DFT results

## F4SrZn (I41/a)
r²SCAN results
D_calc: 4.41 g/cc
formation energy ΔEcp relative to the most competing phases: 17 meV per atom
crystal binding energy relative to isolated atoms: 4.53 eV atom⁻¹

## Cl4CsMn (P4/mmm)
r2SCAN+U+rVV10 results
D_calc: 3.09 g/cc
density of states at the Fermi level: 0.104 per eV per atom